Calculated properties

Calculations on the reaction O-H* + SiH3(NEt2) → O-SiH3* + HNEt2 (first ligand exchange) on α-cristobalite SiO2(101) surface with 4.9 single silanol groups/nm² (1.63 nm² cell) with RPBE//r2SCAN+rVV10 (remark: not checked against measurements) yield an E_ads before reaction (negative = bound) of 0.01 eV, a ΔE_rxn (separated reactants → separated products) of -0.65 eV, a reaction energy at the best site found, after byproduct desorption and relative to the separated reactants of -0.64 eV, an energy change on going from infinitely separated reactants to surface-bound products, before any desorb of -0.34 eV and an energy of desorption of the volatile reaction product of -0.31 eV.